| formula | symmetry | system | functional | result |
|---|---|---|---|---|
| Ti₅Ta | No. 189 | substitutional Hf impurity at the Ta site (Hf_Ta), 1 in 6 | HISS | density of states within about 0.4 eV of the Fermi level 0.849 states/eV per atom |
| V₂TaMoS₈ | No. 25 | - | HSE06+D3(BJ) | density of states within about 0.4 eV of the Fermi level 0.155 states/eV per atom; spin polarisation near the Fermi level -1.38 %; largest spin moment on one atom 1.051 μB |
| ordered PdSe₀.₅S₁.₅ | No. 4 | - | MS0 | density of states within about 0.4 eV of the Fermi level 0.084 states/eV per atom |
| Pa₃As₄ | No. 220 | substitutional Sb impurity at the As site (Sb_As), 1 in 16 | HSE06 hybrid DFT | density of states within about 0.4 eV of the Fermi level 0.935 states/eV per atom |
| Ti₄Co₇Ge₃Si₃ | No. 160 | - | BEEF-vdW | density of states within about 0.4 eV of the Fermi level 0.765 states/eV per atom |
| Nb₂Pt₉Au | No. 123 | substitutional Ti impurity at the Nb site (Ti_Nb), 1 in 8 | GGA-PBEsol | density of states within about 0.4 eV of the Fermi level 0.532 states/eV per atom |
| Y₃Pt₂Si₃ | No. 63 | - | rev-vdW-DF2 | density of states within about 0.4 eV of the Fermi level 0.401 states/eV per atom |
| Y3VPd12 | P4/mmm | neutral Pd vacancy (site 1 of 5), 32-atom cell | r2SCAN+D3(BJ) | density of states within about 0.4 eV of the Fermi level 0.463 states/eV per atom |
| Ta₂CN | No. 187 | - | v2-sregTM | density of states within about 0.4 eV of the Fermi level 0.512 states/eV per atom |
| Ta₃GaC₂ | No. 194 | - | GGA-PBEsol | density of states within about 0.4 eV of the Fermi level 0.222 states/eV per atom |
| Ti₆NO₂ | No. 162 | neutral vacancy on the O sublattice (V_O), 27-atom cell | SCAN+rVV10 | density of states within about 0.4 eV of the Fermi level 0.629 states/eV per atom |
| SrMgPt2Si2 | P-3m1 | neutral Si vacancy, 54-atom cell | HSE06 hybrid DFT | density of states within about 0.4 eV of the Fermi level 0.312 states/eV per atom |
| Rh₃Pt | No. 194 | - | HSE06 hybrid DFT | density of states within about 0.4 eV of the Fermi level 1.466 states/eV per atom |
| MgIrP | No. 157 | - | MVS | density of states within about 0.4 eV of the Fermi level 0.182 states/eV per atom |
| Ta₃V₂CN₄ | No. 187 | substitutional Zr impurity at the Ta site (Zr_Ta) (site 1 of 2), 1 in 12 | BEEF-vdW | density of states within about 0.4 eV of the Fermi level 0.460 states/eV per atom |
| MoPt3 | Pmmm | - | optB86b-vdW | density of states within about 0.4 eV of the Fermi level 0.807 states/eV per atom |